DFT results

| formula | symmetry | system | method | remark | EA [eV] | measured |
|---|---|---|---|---|---|---|
| VTiNb<sub>2</sub>O<sub>8</sub> | Imm2, #44 | (100)-oriented surface, film thickness 10.0 Å | DFT-r2SCAN | doubtful: a label or description may not fit the structure that was computed | 4.7 | - |
| SnPbMgSe<sub>3</sub> | P3m1, #156 | (11-20)-oriented surface, film thickness 8.3 Å | DFT-PBEsol | - | 3.6 | - |
| InAl4PAs4 | Cm | (010) surface, 4.0 Å film | DFT-HSE06 | - | 3.5 | - |
| WScN<sub>3</sub> | P2<sub>1</sub>/m, #11 | (010)-oriented surface, film thickness 5.2 Å | TM | - | 3.0 | - |
| Ag<sub>2</sub>ClBr | Fmm2, #42 | (010)-oriented surface, film thickness 11.8 Å | DFT-PBEsol | - | 4.4 | - |
| Mn<sub>3</sub>BaAs<sub>3</sub> | P6<sub>3</sub>/m, #176 | (0001)-oriented surface, film thickness 4.1 Å | DFT-PBEsol | - | 4.5 | - |
| Na<sub>5</sub>BrI<sub>4</sub> | I4/mmm, #139 | (100)-oriented surface, film thickness 9.0 Å | DFT (LDA) | - | 2.9 | - |
| ZnCaAs | C2/m, #12 | (110)-oriented surface, film thickness 11.6 Å | SG4 | - | 2.9 | - |
| PbSnSe2 | P4/nmm | (101) surface, 8.0 Å film | DFT (LDA) | - | 3.9 | - |
| Ba<sub>2</sub>SbSnP | P2<sub>1</sub>/m, #11 | (100)-oriented surface, film thickness 7.4 Å | DFT-HSE06 | - | 2.3 | - |
| GaAlS3 | Pnma | (010) surface, 3.6 Å film | DFT-HSE06 | - | 3.5 | - |
| MgHg2SeTe2 | Cm | (010) surface, 6.8 Å film | DFT-HSE06 | - | 3.8 | - |
| CuCd2GaS4 | Cm | (010) surface, 9.7 Å film | HSE03 | - | 3.9 | - |
| BiSb<sub>3</sub>Se<sub>4</sub>Te<sub>2</sub> | Cm, #8 | nanosheet, layer number N = 1 | HSE06@PBE | - | 4.5 | - |
| YHSe<sub>2</sub> | P2<sub>1</sub>/m, #11 | nanosheet, 2-layer-thick film | HLE17 | - | 5.2 | - |
| ZrSe2Cl2 | - | F substituting for Cl in a sheet, 25% F | DFT-r2SCAN | doubtful | 4.2 | - |
| LuO<sub>2</sub> | C2/m, #12 | (010)-oriented surface, film thickness 3.6 Å | DFT-PBEsol | - | 2.2 | - |
| Cd<sub>2</sub>Mg<sub>2</sub>KAs<sub>3</sub> | R-3m, #166 | (11-20)-oriented surface, film thickness 8.8 Å | DFT-r2SCAN | - | 3.3 | - |
| Cu<sub>2</sub>O (red copper oxide) | Cmcm, #63 | (100)-oriented surface, film thickness 7.4 Å | DFT-r2SCAN | - | 4.2 | Cu2O (cuprite, Pn-3m): electron affinity = 3.1 eV (300 K, approximate value) |
| YAlO<sub>3</sub> (yttrium monoaluminate) | - | (010)-oriented slab, thickness t ≈ 11 Å (ordered-cell indices) | DFT-r2SCAN | - | 2.1 | - |
| Hg3ZnSe2Te2 | R3m | (11-20) surface, 11.0 Å film | AM05 | - | 4.3 | - |
| Ga<sub>2</sub>S<sub>2</sub>Te | Cc, #9 | (010)-oriented surface, film thickness 13.9 Å | r²SCAN+D4 | - | 4.3 | - |
| HfSn<sub>2</sub>F<sub>8</sub> | - | nanosheet | vdW-DF-C09 | - | 1.7 | - |
| CsICl<sub>6</sub> | R-3m, #166 | (11-20)-oriented surface, film thickness 5.0 Å | HSEsol | - | 4.7 | - |
| GaCuOS | P2<sub>1</sub>/c, #14 | (001)-oriented surface, film thickness 14.7 Å | HSEsol | - | 3.9 | - |
| PbO<sub>2</sub> (plumbic oxide) | - | (110)-oriented slab, about 9 Å thick, with sulfur in place of the outermost oxygen | optB88-vdW | - | 6.2 | - |
| PtTeSe<sub>4</sub> | C2/m, #12 | nanosheet, 3-layer-thick film | EV93 | - | 4.6 | - |
| SbAlTe3 | P21/m | (010) surface, 6.1 Å film | DFT (LDA) | - | 4.6 | - |
| CuAlSe<sub>2</sub> (copper aluminum selenide) | P4<sub>2</sub>/m, #84 | (101)-oriented surface, film thickness 16.7 Å | HSE12 | - | 3.2 | - |
| CaRb<sub>2</sub>Br<sub>4</sub> | C2/m, #12 | (001)-oriented surface, film thickness 8.1 Å | DFT (LDA) | - | 2.0 | - |
| Al<sub>2</sub>BAs<sub>3</sub> | I-4m2, #119 | (100)-oriented surface, film thickness 3.8 Å | DFT-HSE06 | - | 3.6 | - |
| SrTeF6 | C2/m | (100) surface, 4.5 Å film | DFT-HSE06 | - | 2.4 | - |